compound  space group  case  experimental value  functional  result
NaLiZrF6  P-31m  -  -  r2SCAN  density 3.52 g/cm³; energy above competing phases 23 meV/atom; cohesive energy 5.16 eV/atom
Th$_2$Au$_2$Al  P4/mbm  -  -  r2SCAN  density 12.06 g/cm³; energy above competing phases 49 meV/atom; cohesive energy 5.09 eV/atom; states at Fermi level 0.76 per eV per atom
HfAlGe  Cmcm  -  -  r2SCAN  density 8.70 g/cm³; energy above competing phases 61 meV/atom; cohesive energy 5.10 eV/atom; states at Fermi level 0.42 per eV per atom
BaCaNH  R-3m  -  -  r2SCAN+rVV10  density 4.24 g/cm³; cohesive energy 3.72 eV/atom
Na$_5$LuW$_4$O$_{16}$  P2/m  -  -  r2SCAN  density 5.64 g/cm³; cohesive energy 5.81 eV/atom
Mn$_2$FeCoNi  Cmmm  -  -  r2SCAN  density 7.61 g/cm³; cohesive energy 4.26 eV/atom; states at Fermi level 0.50 per eV per atom
SrGa$_2$I$_4$  C2/m  -  -  r2SCAN+rVV10  density 4.62 g/cm³; energy above competing phases 75 meV/atom; cohesive energy 2.96 eV/atom
NaZnScTe$_3$  Cmcm  -  -  r2SCAN+rVV10  density 5.10 g/cm³; energy above competing phases 54 meV/atom; cohesive energy 3.49 eV/atom
HfGeO$_4$ (hafnium germanate)  I4$_1$/a  -  -  r2SCAN  density 8.44 g/cm³; energy above competing phases -18 meV/atom; cohesive energy 6.43 eV/atom
CrSeCl  Pmmn  -  -  r2SCAN+rVV10  density 4.31 g/cm³; cohesive energy 3.75 eV/atom
VRuSi  Pnma  -  -  PBE  density 7.28 g/cm³; energy above competing phases 108 meV/atom; cohesive energy 6.05 eV/atom; states at Fermi level 1.12 per eV per atom
orthorhombic AuBrTe₂  Cmcm, #63  -  -  r2SCAN+rVV10  density 7.77 g/cm³; energy above competing phases -44 meV/atom; cohesive energy 2.80 eV/atom; states at Fermi level 0.08 per eV per atom
Ca$_3$CTe  Pm$\bar{3}$m  -  -  r2SCAN+rVV10  density 3.47 g/cm³; cohesive energy 4.08 eV/atom; states at Fermi level 0.111 per eV per atom
CsNaH$_2$  P4/nmm  -  -  r2SCAN+rVV10  density 2.99 g/cm³; energy above competing phases 3 meV/atom; cohesive energy 1.94 eV/atom
BiHfSbO$_6$  P312  -  -  r2SCAN  density 8.07 g/cm³; energy above competing phases 80 meV/atom; cohesive energy 5.33 eV/atom
ReSi2CN3  R3m  -  -  r2SCAN+rVV10  density 6.79 g/cm³; energy above competing phases 187 meV/atom; cohesive energy 6.41 eV/atom
AgLuTe2  R-3m  -  AgLuTe2 (trigonal, CuScS2 type, P3m1): density 8.06 g/cm³ (X-ray)  r2SCAN  density 7.86 g/cm³; energy above competing phases 64 meV/atom; cohesive energy 3.88 eV/atom
Li$_2$Ca(SO$_4$)$_2$  C2/c  -  -  r2SCAN  density 2.65 g/cm³; cohesive energy 4.78 eV/atom
(BrCl)2(BrF3)  Cm  -  -  r2SCAN+rVV10  density 3.27 g/cm³; cohesive energy 1.72 eV/atom
Os$_2$PtBe  P3m1  no spin  -  r2SCAN  density 18.56 g/cm³; cohesive energy 6.58 eV/atom; states at Fermi level 0.52 per eV per atom
Co$_4$AlB$_4$  Immm  -  -  r2SCAN  density 6.74 g/cm³; energy above competing phases 58 meV/atom; cohesive energy 5.50 eV/atom; states at Fermi level 0.35 per eV per atom
CaScCo4Si4  P4/mmm  -  -  r2SCAN  density 5.12 g/cm³; energy above competing phases 7 meV/atom; cohesive energy 5.00 eV/atom; states at Fermi level 0.42 per eV per atom
SnSb$_2$As$_2$  R$\bar{3}$m  -  -  rev-vdW-DF2  density 6.68 g/cm³; states at Fermi level 0.58 per eV per atom
LuOI (lutetium oxide iodide)  P4/nmm  -  -  vdW-DF3-opt2  density 7.81 g/cm³; energy above competing phases -85 meV/atom